ZrIrBi [F-43m] by DFT-PBEsol => lowest ω_opt(Γ) (< 0 if imaginary) 149.5 1/cm, direction-averaged lattice contribution to the thermal conductivity at room temperature 13.47 W/m-K, average lattice thermal conductivity of the isotopically pure crystal at room temperature 13.61 W/m-K
RbNaLi2Se2 [P4mm] by WC => theoretical direct band gap 2.005 eV
TaNb2C2 [C2/m] by HSE12s => V/N 12.7 A^3/atom
ScInN2 [P3m1] by r²SCANh => theoretical E_gap 2.40 eV
rutile iridium dioxide by DFT-r2SCAN => bulk resistivity at room temperature 8.5 uOhm cm [experimental value: resistivity 49 μΩ cm (rutile, 300 K)]
Zn2SnSiBiAs3 [P1] by DFT (LDA) => V/N 24.4 A^3/atom
BaHgAsH [P4/nmm], (001)-plane biaxial strain: -1% by DFT-HSE06 (remark: doubtful: it relaxed to a cell whose proportions differ from the given one's by over 8%) => V/N 23.0 A^3/atom
3R-cuprous aluminate, (10-10)-plane biaxial strain: +0.5% by vdW-DF => theoretical direct band gap 2.857 eV
MgMnP [P4/nmm] by r²SCAN+rVV10 => DOS near EF (about ±0.2 eV) 0.329 states/eV per atom, spin polarization around the Fermi energy 42.66 %, max. atomic spin moment ms 2.499 Bohr magnetons
Cd4STe3 [R3m] by DFT-HSE06 => theoretical direct band gap 1.062 eV
Cd2Zn2SSe3 [R3m] by MACE-MPA-0 (machine-learned potential) => heat of formation -0.65 eV atom⁻¹
InAl2As2Sb [Pm] by DFT-HSE06 => theoretical E_gap 0.87 eV
Au2ZnGa2 [P-3m1] by HSE12s => DOS near EF (about ±0.2 eV) 0.140 states/eV per atom
SrCu2O4 [I41/a] by AM05 => heat of formation -1.28 eV atom⁻¹
Al2SiS [I-42d], -1% uniaxial strain along [100] by PBE0 => theoretical E_gap 2.37 eV
Sr4GeTe5 [I4/mmm], on the lattice of Sr4SnTe5 by DFT-PBEsol => theoretical E_gap 1.04 eV